Simulation summary

Calculations on the metal with the most spin at interstitial H (charge 0; with a neutral H atom or a hole on O) in amorphous InGaZnO4 quenched at 270 K/ps with HSE06 on r2SCAN geometries (remark: a learned potential made the glass; the isotropic part lacks core polarization; such forms are almost never the stable ones; some sites aren't minima in HSE06; most sites ionize in HSE06) yield an isotropic ⁶⁷Zn hyperfine coupling (mean over 8 sites where that is Zn) of -34.0 MHz, an isotropic ⁶⁷Zn hyperfine coupling (lowest of 8 sites where that is Zn) of -69.0 MHz, an isotropic ⁶⁷Zn hyperfine coupling (highest of 8 sites where that is Zn) of 0.0 MHz and a scatter (1σ) of the isotropic ⁶⁷Zn hyperfine coupling (over 8 sites where that is Zn) of 26 MHz.